Computed values

With DFT (r2SCAN), we obtain for orthorhombic Rb₂AgNbSe₄ (space group Fddd) a maximum eigenvalue of the hole effective-mass tensor of 4.78 m0, an energy separation between the highest and second-highest valence bands at the VBM k-point of 0.14 eV, a minimum splitting between the top two valence bands near the VBM of 0.00 eV and a magnitude of the exchange splitting of the valence band edge of 0.00 eV.
With DFT (r2SCAN), we obtain for Bi3W2SbO12 (space group P1) a maximum eigenvalue of the hole effective-mass tensor of 18.97 m0, an energy separation between the highest and second-highest valence bands at the VBM k-point of 0.69 eV, a minimum splitting between the top two valence bands near the VBM of 0.61 eV and a magnitude of the exchange splitting of the valence band edge of 0.00 eV.
With a calculation of effective masses (r2SCAN on HSE06's structure, without spin-orbit coupling), we obtain for orthorhombic NbSiO₄ (space group Pmmn) (remark: or more) a maximum eigenvalue of the hole effective-mass tensor of 50 m0.
With r2SCAN+rVV10, we obtain for tetragonal Cs₃Sn₂I₇ (space group I4/mmm) (remark: or more) a maximum eigenvalue of the hole effective-mass tensor of 50 m0.